DFT results

At the rev-vdW-DF2//r2SCAN+rVV10 level, the etch step (*O)2SiF2 + Cl2(g) → (*O)SiClF2 + *OCl (Cl2 breaking the Si-O back bond; once the site has reacted with 1 HF) on a-SiO₂ surface with OH coverage of 4.1 nm⁻² (at the Si that starts bonded to F at 1.57, F at 1.58, O at 1.61 and O at 1.61 Å, whose 1.61 Å bond breaks, 1.45 nm² cell) (remark: r2SCAN+rVV10 missed its lab check on barriers; a lower path may exist; one patch of a glass that a learned potential made; one site of one small amorphous model; the surface is metastable, as it has a lower form) shows an activation barrier relative to the adsorbed reactants of 2.66 eV, a TS energy relative to isolated reactants of 2.32 eV, a reverse barrier of 1.41 eV and an overall energy barrier (largest rise from any state to a later one) of 2.66 eV.

At the HSE06-D3(BJ)//r2SCAN+rVV10 level, the etch step SF4(g) → F (on 1 Al) + SF3 (near the surface, with no covalent bond to it), where the SF3 is held as a cation (SF4 breaking its S-F bond) on clean alpha-Al₂O₃ (0001) (1.37 nm² cell) (remark: not checked against measurements) shows an activation barrier with respect to the path's initial configuration of -0.03 eV, a TS energy relative to isolated reactants of -1.62 eV and a reverse barrier of 0.23 eV.

At the r2SCAN+rVV10 level, the reaction SiH4 → SiH3* + H* (opening one of the surface's Si-Si bonds) on H/Si(110) (1 H on each first-layer Si) (1.25 nm² cell) (remark: this method missed its lab check on barriers) shows an activation energy from the adsorbed state of 2.57 eV and an ETS relative to the separated reactants of 2.42 eV.

At the rev-vdW-DF2//r2SCAN+rVV10 level, the reaction AlHMe2 → AlMe2* + H* (dissociative adsorption) on bare Mo(110) surface (1.12 nm² cell) (remark: r2SCAN+rVV10 missed its lab check on barriers; a barrierless path may exist) shows an activation barrier relative to the adsorbed state of 0.08 eV, an ETS relative to separated reactants of -2.48 eV and a reverse barrier of 0.12 eV.

According to r2SCAN+rVV10, the reaction H* + H* → H2(g) (recombinative desorption) at the two atoms of one dimer (Si-H and Si-H) on otherwise clean Si(001)-2×1, with one Ge atom just under the site (2.36 nm² cell) (remark: this method missed its lab check on barriers) has an activation energy of 2.48 eV and a barrier for the back reaction of the adsorbed products of 0.45 eV.

At the rev-vdW-DF2//r2SCAN+rVV10 level, the reaction O-GaMe2* + H2O → O-GaMe(OH)* + CH4 (co-reactant's ligand exchange; following O-H* + GaMe3 → O-GaMe2* + CH4; the grafted Ga is bonded to one O and one OH of the surface) on hydroxyl-covered β-Ga₂O₃(010) surface bearing 5.8 terminal and 5.8 bridging OH groups nm⁻² (1.37 nm² cell) (remark: r2SCAN+rVV10 missed its lab check on barriers) shows an activation barrier relative to the adsorbed state of 0.87 eV, an ETS relative to separated reactants of 0.11 eV and a barrier for the back reaction of the adsorbed products of 1.25 eV.

At the rev-vdW-DF2//r2SCAN+rVV10 level, the etch step (*N)2(*NH)SiF + HF(g) + HF(g) → (*N)2SiF2···*NH2 + HF(g) (HF adding across the Si-N back bond (to *NH), with a second HF as the proton's relay) on β-Si₃N₄(0001) surface with 6.0 F atoms and 6.0 NH groups per nm² (1.50 nm² cell) (remark: r2SCAN+rVV10 missed its lab check on barriers; a lower path may exist) shows an activation barrier relative to the adsorbed reactants of 0.92 eV, a TS energy relative to isolated reactants of 0.27 eV and a transition-state energy relative to the adsorbed products of 0.40 eV.

At the RPBE//r2SCAN+rVV10 level, the etch step *ZrF5 + *O + HF(g) + HF(g) → *ZrF5-F + *O-H + HF(g) (HF splitting its H-F bond over ZrF5 and O, with a second HF as the proton's relay) on fluorinated monoclinic ZrO2(-111), with 18.0 F per nm² (1.33 nm² cell) (remark: not checked against measurements; a higher saddle may lie on the way; other bonds change too; the barrier may be largely the molecule's release from another site; the saddle covers only a later part of the step; the surface is metastable, as it has a lower form) shows an activation barrier relative to the adsorbed reactants of 1.23 eV and a TS energy relative to isolated reactants of 1.25 eV.

According to rev-vdW-DF2 on r2SCAN+rVV10 geometries, the reaction Si-N + NH3 → Si-NH2 + H-N of one molecule with one Si-N bond in non-crystalline Hf₂Si₂O₅N₂ (at the bond with the lowest transition state found) (remark: barely checked against measurements; a learned potential made the glass; probably about 0.2 eV too low, to judge by coupled cluster on molecules; the search is unsure in glasses with a metal; a higher saddle may lie on the way; includes the molecule's move from another atom, where it may react more easily) has a reaction barrier measured from the molecule's most stable state beside the bond of 0.38 eV.

At the rev-vdW-DF2//r2SCAN+rVV10 level, the etch step *OH + *OH → *O + H2O(g) (H2O forming from OH and a neighbouring OH; once the site has reacted with 2 HBr) on tetragonal SrTiO₃(001) (clean, TiO₂-terminated) (1.21 nm² cell) (remark: not checked against measurements; the initial surface may have a lower form) shows an activation energy of 0.81 eV and an ETS − E_products(ads) of 0.13 eV.

According to HSE06-D3(BJ)//r2SCAN+rVV10, the reaction SiH4(g) + Cl* → SiH3* + HCl(g) (exchange with a surface group; the two bonds swap partners) at a surface Ge atom on (2×1) phase of Cl-covered Ge(001) (2.56 nm² cell) (remark: not checked against measurements) has an activation barrier relative to the adsorbed state of 1.48 eV, an ETS relative to separated reactants of 1.31 eV, a barrier for the back reaction of the adsorbed products of 1.40 eV and an Ea,overall incl. desorption (largest energy increase from any state to a later one) of 1.48 eV.

According to rev-vdW-DF2//r2SCAN+rVV10, the reaction SiMe3(OMe) → C4H11OSi* + H* (by C-H scission, on the surface's metal atoms; SiMe3(OMe) = methoxytrimethylsilane) on bare (100) face of TiN (1.16 nm² cell) (remark: r2SCAN+rVV10 missed its lab check on barriers) has an activation energy from the adsorbed state of 1.54 eV and an ETS relative to the separated reactants of 0.71 eV.

According to r2SCAN+rVV10, the reaction Mo(C6H6)2 → C12H11Mo* + H* (by C-H scission) on clean (001) surface of C54-TiSi₂ (1.57 nm² cell) (remark: this method missed its lab check on barriers; a lower, reacted state exists; the saddle may be that of another motion; the slab has a lower form) has an activation energy from the adsorbed state of 1.57 eV.

According to optB88-vdW//r2SCAN+rVV10, the reaction HfCpCl3 → Hf(C5H5)Cl2* + Cl* (HfCpCl3 = trichloro(cyclopentadienyl)hafnium) on a-Ta₂O₅ with a surface OH coverage of 4.7 per nm² (1.27 nm² cell) (remark: r2SCAN+rVV10 missed its lab check on barriers; includes a surface proton's move; one patch of a glass that a learned potential made; the saddle may be that of another motion; the slab has a lower form) has an activation energy from the adsorbed state of 0.94 eV.

According to optB88-vdW//r2SCAN+rVV10, the reaction aniline → NHPh* + H* (by N-H scission, on the surface's metal atoms) on O-precovered W(110) (θ = 0.5 ML, threefold hollows, 2×1 structure) (1.13 nm² cell) (remark: r2SCAN+rVV10 missed its lab check on barriers) has an activation energy from the adsorbed state of 1.18 eV and an ETS relative to the separated reactants of -0.12 eV.

At the HSE06-D3(BJ)//r2SCAN+rVV10 level, the reaction Cl* + H* → HCl(g) (recombinative desorption) at the two atoms of one dimer (Ge-Cl and Sn-H) on otherwise H-passivated Ge(001)-2×1 surface (2.56 nm² cell) (remark: r2SCAN+rVV10 missed its lab check on barriers) shows an activation energy of 1.62 eV, a barrier for the back reaction of the adsorbed products of 0.23 eV and an Ea,overall incl. desorption (largest energy increase from any state to a later one) of 1.71 eV.

According to ωB97M-V//r2SCAN+rVV10, the reaction OH* + AcOH → OAc* + H2O (AcOH = acetic acid) on a-TiO₂ with a surface OH coverage of 4.1 per nm² (1.46 nm² cell) (remark: r2SCAN+rVV10 missed its lab check on barriers; one patch of a glass that a learned potential made) has an activation energy from the adsorbed state of 0.27 eV and an ETS relative to the separated reactants of -1.01 eV.

At the r2SCAN+rVV10 level, the reaction Ge2H6(g) → GeH3* + GeH3* (dissociative adsorption) at the two atoms of one dimer (bare Si and bare Si) on H-terminated Si(001)-(2×1) apart from the reaction site, with one subsurface Sb atom directly below the reaction site (2.36 nm² cell) (remark: this method missed its lab check on barriers) shows an activation barrier relative to the adsorbed state of 0.62 eV, an ETS relative to separated reactants of 0.21 eV, a reverse barrier of 1.91 eV and an overall energy barrier (largest rise from any state to a later one) of 0.62 eV.

According to rev-vdW-DF2//r2SCAN+rVV10, the reaction BuSH → SH* + C4H9* (BuSH = butanethiol) on pristine Cu(111) (0.88 nm² cell) (remark: r2SCAN+rVV10 missed its lab check on barriers) has an activation energy from the adsorbed state of 1.09 eV and an ETS relative to the separated reactants of 0.18 eV.

According to ωB97M-V//r2SCAN+rVV10, the reaction NH2N(CH3)2(g) → NH2* + N(CH3)2* (dissociative adsorption; NH2 goes to the N atom and N(CH3)2 to the Ga atom) at two top atoms that surface each other across a trough (bare Ga and bare N) on clean GaN(10-10) (1.32 nm² cell) (remark: r2SCAN+rVV10 missed its lab check on barriers) has an activation barrier relative to the adsorbed state of 3.15 eV, an ETS relative to separated reactants of 0.81 eV and a reverse barrier of 2.47 eV.

According to PBE0-D3(BJ) on r2SCAN+rVV10 geometries, the reaction Si-H + HCl → Si-Cl + H2 of one molecule with one Si-H bond in hydrogenated amorphous silicon-carbon alloy (a-SiC:H) with 42 at.% H (model composition Si₄₀C₄₄H₆₀) (at the bond with the lowest transition state found) (remark: barely checked against measurements; the glass is a bond-switching model; probably about 0.2 eV too low, to judge by coupled cluster on molecules) has a reaction barrier measured from the molecule's most stable state beside the bond of 0.71 eV.

According to HSE06-D3(BJ)//r2SCAN+rVV10, the reaction O-H* + Hf(OMe)4 → O-Hf(OMe)3* + MeOH (first ligand exchange) on hydroxylated monoclinic HfO2(-111), with 2.3 terminal OH and 2.3 bridging OH per nm² (1.31 nm² cell) (remark: r2SCAN+rVV10 missed its lab check on barriers; a higher saddle may lie on the way) has an activation barrier relative to the adsorbed state of 0.87 eV, an ETS relative to separated reactants of -3.29 eV, a barrier for the back reaction of the adsorbed products of 0.23 eV and an Ea,overall incl. desorption (largest energy increase from any state to a later one) of 1.54 eV.

According to r2SCAN+rVV10, the reaction Si-O + NH3 → Si-NH2 + H-O of one molecule with one Si-O bond in amorphous organosilicate dielectric (SiCOH) averaging 0.33 methyl groups per silicon atom (simulated as Si₃₀C₁₀O₅₅H₃₀) (at one 1.62 Å bond picked for a low transition state, with the attacked Si bonded to 4 O, and the leaving O to 2 Si at an angle of 122° to the bond) (remark: barely checked against measurements; the glass is a bond-switching model; probably about 0.2 eV too low, to judge by coupled cluster on molecules; the starting state may be no true minimum) has a reaction barrier measured from the molecule's most stable state beside the bond of 1.14 eV.

At the r2SCAN on r2SCAN+rVV10 geometries level, the reaction Si-O + H2O → Si-OH + H-O of one molecule with one Si-O bond in B- and P-doped silica glass with B:P:Si = 3:2:14 (simulated as Si₂₈B₆P₄O₇₅) (mean over 3 typical bonds) (remark: barely checked against measurements; the glass is a bond-switching model; probably about 0.2 eV too low, to judge by coupled cluster on molecules; at some sites a higher saddle may lie on the way; at some sites it includes the molecule's move from another atom, where it may react more easily) shows a reaction barrier measured from the molecule's most stable state beside the bond of 1.81 eV.